Calculations on the second intermediate in the aqueous cleavage of the Si-O bond of Si(OH)3-OSi(OH)3 (a cluster model of SiO2) by water (helped by acetic acid) (3 further explicit waters, etchant at 1 mol/L, associative path; at this point: adduct) with ωB97M-V/SMD//B3LYP-D4 yield a Wiberg bond order between the central Si and the leaving O of 0.32, an IAO-derived charge of the silicon center of 1.89 e and a charge of the departing O atom in the intrinsic atomic orbital basis of -0.85 e.